DFT results

Crystal & Symmetry & System & Theory & Remark & Result \\
\hline
LiH$_3$O$_2$ & C2/m & -0.75% biaxial strain in the (001) plane & PET-OMat-S+D3(BJ) (machine-learned potential) & - & strain energy 0.137 meV/atom; mean in-plane normal stress in the tension-positive convention -0.404 GPa \\
CdHf$_3$C & Cmcm & - & DFT-PBEsol & - & lowest optical phonon frequency at Γ (imaginary shown as negative) 79.18 1/cm \\
Ag$_3$Ni$_2$Y$_3$ & P$\bar{6}$2m & +2% biaxial strain in the (0001) plane & MS1 & doubtful: the average over energy may be far from the value at the Fermi level itself, and can even change the other way & mean density of states in a window of roughly ±0.2 eV centred on E$_F$ 0.724 states/eV per atom \\
CdPbSTe & R3m & at 0.5 GPa & PET-MAD-S 1.6 (machine-learned potential) & - & volume per atom 27.1 A^3/atom \\
AlRu$_5$Ti$_4$ & P4/mmm & - & SCAN & doubtful: it includes the strain energy of another functional's geometry & formation energy -0.92 eV/atom \\
GeSn$_8$C & R3m & at 1 GPa & DFT (r2SCAN) & - & a-axis lattice constant 4.347 angstrom; c lattice constant 54.21 angstrom; crystallographic density D$_x$ 5.808 g/cm3; mean nearest-neighbour (NN) spacing 2.587 angstrom; distance from carbon to the closest atom in its first coordination shell 2.186 angstrom; longest center-to-vertex distance in the C coordination polyhedron 2.186 angstrom \\
Pd$_5$Lu$_2$B$_4$ & Fmmm & - & DFT (r2SCAN) & - & mean density of states in a window of roughly ±0.4 eV centred on E$_F$ 0.470 states/eV per atom \\
InAg$_2$LaO$_2$Se$_2$ & P4mm & - & PBE0 & - & calculated lowest direct band-gap energy E$_{dir}$ 0.750 eV \\
Zn$_2$Hg$_3$S$_5$ & R3m & -1% biaxial strain in the (11-20) plane & hybrid DFT (HSE06) & - & c lattice constant 49.54 angstrom; crystallographic density D$_x$ 6.368 g/cm3; mean nearest-neighbour (NN) spacing 2.434 angstrom; distance from sulfur to the closest atom in its first coordination shell 2.325 angstrom; longest center-to-vertex distance in the S coordination polyhedron 2.536 angstrom; strain perpendicular to the (11$\bar{2}$0) plane 0.987 % \\
Ni$_3$PdSi$_2$ & P$\bar{6}$m2 & - & DFT-PBEsol & - & volume per atom 11.6 A^3/atom \\
Ir$_2$Pd$_3$RuSi$_3$ & Cm & - & optB88-vdW & doubtful: it includes the strain energy of another functional's geometry & ΔE vs. Amm2 order 1.468 meV/atom \\
Ti$_2$ScN$_3$ & P$\bar{3}$m1 & - & PET-OMAD-S (machine-learned potential) & without LO-TO splitting & maximum zone-center phonon frequency (no LO-TO splitting) 604 1/cm \\